Within r²SCAN+rVV10 on r²SCAN geometries, the recoil ejection of NH from the surface of GaN(10-10) with a single OH on each outermost Ga and a single H on each outermost N (center-of-mass impulse on NH along the outward normal, with its N atom 2.22 Å below the highest atom and 3 N-Ga bonds to the substrate, cell area 0.99 nm², T = 0 K) (remark: not checked against measurements) is found to have an energy cost of removing a neutral NH group with both fragment and surface held rigid of 6.72 eV. Within r²SCAN+rVV10 on r²SCAN geometries, the recoil ejection of RuH from the surface of Ru(0001), with a full layer of H in fcc hollows (RuH with its shared ligands kicked outward normal to the surface, its Ru bonded to 9 surface Ru and 2 surface H atoms, its H atoms making 2 bonds to surface Ru, Ru 1.04 Å under the uppermost atom, 1.01 nm², 0 K) (remark: the same calculation in r2SCAN missed its lab check on differences between elements' cohesive energies) is found to have an energy cost of removing a neutral RuH group with both fragment and surface held rigid of 9.09 eV. Within HSE06 on r²SCAN geometries, the recoil ejection of O from the surface of clean (-111) surface of monoclinic ZrO2 (O recoil at polar 25° from the outward normal, random open azimuth, O outermost with 2 bonds to surface Zr atoms, 1.33 nm² slab cell, 0 K) (remark: not checked against measurements) is found to have an energy required to fully detach neutral O without re-optimisation of any atomic positions of 9.18 eV. The recoil ejection of F from the surface of AlN(0001), with three F for every four top Al atoms (kick along the outward normal to the F atom, which has 1 F-Al bond to the surface and is outermost, 1.00 nm² cell at 0 K) was studied in r²SCAN+rVV10 on r²SCAN geometries (remark: not checked against measurements), where its energy required to fully detach neutral F without re-optimisation of any atomic positions equals 7.05 eV. The recoil ejection of As from the surface of clean In0.5Ga0.5As(110) surface (kick 25° from the outward normal at a random open azimuth to the As atom, which has 2 As-In and 1 As-Ga bonds to the surface and is outermost, 1.46 nm² cell at 0 K) was studied in HSE06 on r²SCAN geometries (remark: not checked against measurements), where its energy required to fully detach neutral As without re-optimisation of any atomic positions equals 5.16 eV. Within r²SCAN+rVV10 on r²SCAN geometries, the recoil ejection of H from the surface of pristine Ge(100) in the p(2×2) buckled-dimer reconstruction after an uptake of 3.1 HF nm⁻² (H bonded to 1 surface Ge atom and 0.12 Å lower than the highest atom, initial velocity along the outward normal, 1.28 nm² supercell, T = 0 K) (remark: the same calculation in r2SCAN missed its lab check on differences between elements' cohesive energies) is found to have an energy required to fully detach neutral H without re-optimisation of any atomic positions of 3.17 eV. Within RPBE on r²SCAN geometries, the recoil ejection of O from the surface of fluorinated cubic bixbyite In2O3(111) with 3.4 bridging F/nm² (25° off-normal (outward) kick at a random open azimuth on the O atom 0.63 Å under the highest atom, 3-fold O-In bonded to the surface, 1.78 nm² surface cell at 0 K) (remark: not checked against measurements) is found to have an energy required to fully detach neutral O without re-optimisation of any atomic positions of 5.55 eV. The recoil ejection of Pd from the surface of clean (100)-oriented palladium surface (0 K, 1.21 nm² cell, outermost Pd kicked outward along the normal, 8 Pd-Pd bonds to the surface) was studied in r²SCAN+rVV10 on r²SCAN geometries (remark: the same calculation in r2SCAN missed its lab check on differences between elements' cohesive energies; r2SCAN probably overstates the slab's magnetism), where its energy required to fully detach neutral Pd without re-optimisation of any atomic positions equals 5.25 eV. Within PBEsol on r²SCAN geometries, the recoil ejection of F from the surface of Mo(110), with half a layer of O in threefold hollows (2×1), then modified (added F: 7.2 per nm²) (F bonded to 3 Mo atoms of the slab and 0.02 Å lower than the highest atom, initial velocity along the outward normal, 1.12 nm² supercell, T = 0 K) (remark: the same calculation in r2SCAN missed its lab check on differences between elements' cohesive energies) is found to have an energy required to fully detach neutral F without re-optimisation of any atomic positions of 5.16 eV. The recoil ejection of CuO from the surface of initially clean Cu(111) surface with O at a coverage of 9.1 × 10¹⁴ cm⁻² (CuO with its shared ligands kicked outward normal to the surface, its Cu bonded to 6 surface Cu and 1 surface O atoms, its O atoms making 2 bonds to surface Cu, Cu 0.75 Å under the uppermost atom, 0.66 nm², 0 K) was studied in r²SCAN+rVV10 on r²SCAN geometries (remark: the same calculation in r2SCAN missed its lab check on differences between elements' cohesive energies), where its energy cost of removing a neutral CuO group with both fragment and surface held rigid equals 8.00 eV. Within DFT (r2SCAN), the recoil ejection of AlF from the surface of initially clean Al(111) surface with F at a coverage of 21.8 × 10¹⁴ cm⁻² (AlF with its shared ligands kicked outward normal to the surface, its Al bonded to 3 surface Al and 5 surface F atoms, its F atoms making 1 bonds to surface Al, Al 1.01 Å under the uppermost atom, 0.83 nm², 0 K) (remark: this method missed its lab check on differences between elements' cohesive energies) is found to have an energy cost of removing a neutral AlF group with both fragment and surface held rigid of 10.95 eV. The recoil ejection of Si2Br5 from the surface of (100) silicon substrate, originally bare with buckled dimers in a p(2×2) pattern, that has taken up 13.5 × 10¹⁴ Br atoms cm⁻² (1.18 nm² cell, 0 K, initial velocity along the outward normal given to the whole Si2Br5 unit, which is anchored by 1 Si-Si bond and whose Si sits 3.48 Å below the top atom) was studied in HSE06 on r²SCAN geometries (remark: the same calculation in r2SCAN missed its lab check on differences between elements' cohesive energies), where its energy cost of removing a neutral Si2Br5 group with both fragment and surface held rigid equals 1.95 eV. The recoil ejection of SiCl from the surface of α-cristobalite SiO2(101) surface with 4.9 Cl atoms per nm² (center-of-mass impulse on SiCl along the outward normal, with its Si atom 1.88 Å below the highest atom and 3 Si-O bonds to the substrate, cell area 1.63 nm², T = 0 K) was studied in RPBE on r²SCAN geometries (remark: not checked against measurements), where its energy cost of removing a neutral SiCl group with both fragment and surface held rigid equals 14.32 eV. The recoil ejection of NH4 from the surface of aminated monoclinic HfO2(001), with 3.8 bridging NH2 and 3.8 bridging OH per nm², then modified (added HCl: 5.7 per nm²) (outward-normal kick to the whole NH4, not covalently bound, N 0.54 Å below the topmost atom, 1.06 nm² surface cell at 0 K) was studied in PBEsol on r²SCAN geometries (remark: not checked against measurements; it's an ion on the surface but leaves neutral, so this includes moving an electron), where its energy cost of removing a neutral NH4 group with both fragment and surface held rigid equals 5.43 eV. The recoil ejection of SiCl from the surface of Si0.5Ge0.5(100) (2×1), H-capped on every dimer atom, with 3.3 nm⁻² of the H exchanged for Cl (center-of-mass impulse on SiCl along the outward normal, with its Si atom 1.93 Å below the highest atom and 3 Si-Ge bonds to the substrate, cell area 1.22 nm², T = 0 K) was studied in HSE06 on r²SCAN geometries (remark: not checked against measurements), where its energy cost of removing a neutral SiCl group with both fragment and surface held rigid equals 5.91 eV. The recoil ejection of H from the surface of GaAs(100)-(2×2), ending in As dimers with one H each (kick along the outward normal to the H atom, which has 1 H-As bond to the surface and is outermost, 1.28 nm² cell at 0 K) was studied in PBEsol on r²SCAN geometries (remark: not checked against measurements), where its energy required to fully detach neutral H without re-optimisation of any atomic positions equals 3.13 eV. Within DFT (r2SCAN), the recoil ejection of SiH from the surface of 4H-SiC(0001), with one H on each top Si atom (kick along the outward normal to the group SiH as a whole, which has 3 Si-C bonds to the surface and whose Si lies 1.49 Å below the highest atom, 0.98 nm² cell at 0 K) (remark: not checked against measurements) is found to have an energy cost of removing a neutral SiH group with both fragment and surface held rigid of 10.27 eV. Within HSE06 on r²SCAN geometries, the recoil ejection of O from the surface of fluorinated wurtzite ZnO(0001), with 5.6 bridging F per nm² (kick along the outward normal to the O atom, which has 4 O-Zn bonds to the surface and lies 1.69 Å below the highest atom, 1.08 nm² cell at 0 K) (remark: not checked against measurements) is found to have an energy required to fully detach neutral O without re-optimisation of any atomic positions of 6.67 eV. The recoil ejection of InF from the surface of a-InGaZnO4 with OH (reconstructed), OH → F at 3.4 nm⁻² (outward-normal kick to the whole InF group, 4 In-O and 1 In-F bonds to the surface, In 1.99 Å below the highest atom, 1.16 nm² cell, 0 K) was studied in PBEsol on r²SCAN geometries (remark: not checked against measurements; a learned potential made the glass), where its energy cost of removing a neutral InF group with both fragment and surface held rigid equals 7.72 eV. The recoil ejection of Ti(OH) from the surface of hydroxylated anatase TiO2(001), with 4.7 terminal OH per nm² (center-of-mass impulse on Ti(OH) along the outward normal, with its Ti atom 2.25 Å below the highest atom and 4 Ti-O bonds to the substrate, cell area 1.28 nm², T = 0 K) was studied in HSE06 on r²SCAN geometries (remark: not checked against measurements), where its energy cost of removing a neutral Ti(OH) group with both fragment and surface held rigid equals 16.90 eV. The recoil ejection of B from the surface of free monolayer of h-BN (kick 50° from the outward normal at a random open azimuth to the B atom, which has 3 B-N bonds to the surface and is outermost, 4.06 nm² cell at 0 K) was studied in DFT (r2SCAN) (remark: not checked against measurements), where its energy required to fully detach neutral B without re-optimisation of any atomic positions equals 16.90 eV. Within PBEsol on r²SCAN geometries, the recoil ejection of WH from the surface of initially clean W(110) surface with H at a coverage of 7.1 × 10¹⁴ cm⁻² (WH with its shared ligands kicked outward normal to the surface, its W bonded to 10 surface W and 2 surface H atoms, its H atoms making 2 bonds to surface W, W 1.07 Å under the uppermost atom, 0.85 nm², 0 K) (remark: the same calculation in r2SCAN missed its lab check on differences between elements' cohesive energies) is found to have an energy cost of removing a neutral WH group with both fragment and surface held rigid of 11.79 eV. Within r²SCAN+rVV10 on r²SCAN geometries, the recoil ejection of AlF2 from the surface of a-Al2O3 with F (reconstructed) (whole-group outward normal kick of AlF2 (shared ligands counted), surface bonds 4 Al-O + 2 F-Al, Al depth 2.99 Å below the highest atom, 1.11 nm² cell at 0 K) (remark: not checked against measurements; a learned potential made the glass) is found to have an energy cost of removing a neutral AlF2 group with both fragment and surface held rigid of 13.39 eV. The recoil ejection of F from the surface of monolayer of MoS2, then modified (added F: 1.4 per nm²) (kick along the outward normal to the F atom, which has 1 F-S bond to the surface and is outermost, 1.40 nm² cell at 0 K) was studied in RPBE on r²SCAN geometries (remark: not checked against measurements), where its energy required to fully detach neutral F without re-optimisation of any atomic positions equals 2.23 eV. Within r²SCAN+rVV10 on r²SCAN geometries, the recoil ejection of Cl from the surface of initially bare Pt(111), then modified (added Cl: 1.2 per nm²) (kick along the outward normal to the Cl atom, which has 3 Cl-Pt bonds to the surface and is outermost, 0.80 nm² cell at 0 K) (remark: the same calculation in r2SCAN missed its lab check on differences between elements' cohesive energies; r2SCAN probably overstates the slab's magnetism) is found to have an energy required to fully detach neutral Cl without re-optimisation of any atomic positions of 3.13 eV. Within r²SCAN+rVV10 on r²SCAN geometries, the recoil ejection of MgF from the surface of F-modified MgO(100) (O → 2 F, 11.4 per nm²), initially bare (MgF with its shared ligands kicked outward normal to the surface, its Mg bonded to 4 surface F atoms and its F atoms making 1 bonds to surface Mg, Mg 0.45 Å under the uppermost atom, 1.41 nm², 0 K) (remark: not checked against measurements) is found to have an energy cost of removing a neutral MgF group with both fragment and surface held rigid of 10.87 eV. The recoil ejection of F from the surface of rearranged form of fluorinated β-Ga2O3(010), with terminal F and bridging F (kick along the outward normal to the F atom, which has 2 F-Ga bonds to the surface and lies 0.31 Å below the highest atom, 1.37 nm² cell at 0 K) was studied in RPBE on r²SCAN geometries (remark: not checked against measurements), where its energy required to fully detach neutral F without re-optimisation of any atomic positions equals 5.69 eV. Within RPBE on r²SCAN geometries, the recoil ejection of Cl from the surface of initially bare cubic TaN(100), then modified (N replaced by 3 Cl: 1.3 per nm²) (kick along the outward normal to the Cl atom, which has 1 Cl-Ta bond to the surface and is outermost, 0.77 nm² cell at 0 K) (remark: not checked against measurements) is found to have an energy required to fully detach neutral Cl without re-optimisation of any atomic positions of 4.10 eV. The recoil ejection of Zn(SH) from the surface of zinc-blende ZnS(110), with one H2S for each top Zn, a third of them split into SH and H (center-of-mass impulse on Zn(SH) along the outward normal, with its Zn atom 2.71 Å below the highest atom and 3 Zn-S bonds to the substrate, cell area 1.22 nm², T = 0 K) was studied in PBEsol on r²SCAN geometries (remark: not checked against measurements), where its energy cost of removing a neutral Zn(SH) group with both fragment and surface held rigid equals 5.28 eV.